DFT results

| crystal | theory | remark | (1+/0) thermodynamic transition level above the valence band edge [eV] | (1+/0) thermodynamic transition level below the conduction band edge [eV] | CTL (+1/0) w.r.t. vacuum [eV] | (0/1-) thermodynamic transition level above the valence band edge [eV] | (0/1-) thermodynamic transition level below the conduction band edge [eV] | CTL (0/-1) w.r.t. vacuum [eV] |
|---|---|---|---|---|---|---|---|---|
| Te_Se in free-standing monolayer GaSe | dielectric-dependent range-separated hybrid r2SCAN | the defect holds the carrier little better than the perfect sheet does; such values missed their lab check | 0.17 | 3.57 | -6.62 | 3.81 | -0.07 | -2.99 |